With r²SCAN+D3(BJ), we obtain for ZrTaS2Te2 (P3m1) (-1.2% [1-100] uniaxial strain) a volume of 24.6 Å³/atom.

With r²SCAN, we obtain for ZrHf2S (Cmcm) a volume of 19.0 Å³/atom.

With LDA, we obtain for CrRhTe (Cmcm) (at p = 4 GPa) a volume of 17.9 Å³/atom.

Calculations on RaN2 (C2/c) with PET-MAD-S 1.6 (machine-learned potential) yield a volume of 20.5 Å³/atom.